Computed values

| Compound | Symmetry | Case | Method | Result |
|---|---|---|---|---|
| C4H4N8O2 | P2_1/c | - | PET-OMAD-S+D3(BJ) (machine-learned potential) | lowest optical phonon at the zone centre (negative if imaginary) 51.21 cm⁻¹ |
| Zr2Ir2Cu | C2/c | - | GGA-PBEsol | lowest optical phonon at the zone centre (negative if imaginary) 50.35 cm⁻¹ |
| Hf2FeNi9 | P4/mmm | - | MACE-MPA-0 (machine-learned potential) | lowest optical phonon at the zone centre (negative if imaginary) 85.37 cm⁻¹ |
| HfSb2 | Pnma | - | MACE-MPA-0 (machine-learned potential) | lowest optical phonon at the zone centre (negative if imaginary) 53.72 cm⁻¹ |
| NaBiS2 | R3m | - | GGA-PBEsol | lowest optical phonon at the zone centre (negative if imaginary) 84.72 cm⁻¹; mean electronic relative permittivity 8.532; long-wavelength refractive index (mean over directions) 2.921 |
| Ni2AuCuSn4 | P-3m1 | - | MACE-MPA-0 (machine-learned potential) | lowest optical phonon at the zone centre (negative if imaginary) 57.96 cm⁻¹ |
| CdIn2GeP4 | I-42m | - | MACE-MPA-0 (machine-learned potential) | lowest optical phonon at the zone centre (negative if imaginary) 62.18 cm⁻¹ |
| In4AlP4Sb | R3m | - | MACE-MPA-0 (machine-learned potential) | lowest optical phonon at the zone centre (negative if imaginary) 31.21 cm⁻¹ |
| BiNiO3 | R-3c | - | SevenNet-0 (machine-learned potential) | lowest optical phonon at the zone centre (negative if imaginary) -115.5 cm⁻¹ |
| C5H4N2O2 | P21/m | - | r2SCAN+D3(BJ) | lowest optical phonon at the zone centre (negative if imaginary) 44.89 cm⁻¹ |
| AgInZnSiTe4 | I-4 | - | GGA-PBEsol | lowest optical phonon at the zone centre (negative if imaginary) 23.55 cm⁻¹ |
| C9H6FeO8 | P-1 | - | r2SCAN+D3(BJ) | lowest optical phonon at the zone centre (negative if imaginary) 36.30 cm⁻¹ |
| Ni2AgSn4 | R-3m | - | PET-OMat-S (machine-learned potential) | lowest optical phonon at the zone centre (negative if imaginary) 60.09 cm⁻¹ |
| gray As | - | +2.4% biaxial strain in the (0001) plane, other dimensions held | PBEsol+D3(BJ) | lowest optical phonon at the zone centre (negative if imaginary) 139.7 cm⁻¹ |
| V5Ge | P-62m | - | MACE-MPA-0 (machine-learned potential) | lowest optical phonon at the zone centre (negative if imaginary) -68.87 cm⁻¹ |
| HfZn3Ga3 | R-3m | - | PET-MAD-S 1.6 (machine-learned potential) | lowest optical phonon at the zone centre (negative if imaginary) 25.28 cm⁻¹ |
| YRu2GeSi | I4mm | - | SevenNet-0 (machine-learned potential) | lowest optical phonon at the zone centre (negative if imaginary) 86.55 cm⁻¹ |
| TaFe2Al | P4/mmm | - | GGA-PBEsol | lowest optical phonon at the zone centre (negative if imaginary) 152.4 cm⁻¹ |
| Mg3RuPd2Si3 | P-62m | - | GGA-PBEsol | lowest optical phonon at the zone centre (negative if imaginary) 106.2 cm⁻¹ |
| MnPtO3 | R-3 | - | MACE-MPA-0 (machine-learned potential) | lowest optical phonon at the zone centre (negative if imaginary) 128.0 cm⁻¹ |
| thortveitite-type In2Si2O7 | - | +2% uniaxial strain along [001], other dimensions held | GGA-PBEsol | lowest optical phonon at the zone centre (negative if imaginary) 105.4 cm⁻¹; mean electronic relative permittivity 3.493; long-wavelength refractive index (mean over directions) 1.869 |
| GaBN2 | P-6m2 | - | PET-MAD-S 1.6+D3(BJ) (machine-learned potential) | lowest optical phonon at the zone centre (negative if imaginary) -222.5 cm⁻¹ |
| Sc3IrCu2Al3 | P-62m | - | MACE-MPA-0 (machine-learned potential) | lowest optical phonon at the zone centre (negative if imaginary) 102.3 cm⁻¹ |
| SrCa3Au4 | P3m1 | - | GGA-PBEsol | lowest optical phonon at the zone centre (negative if imaginary) 29.27 cm⁻¹ |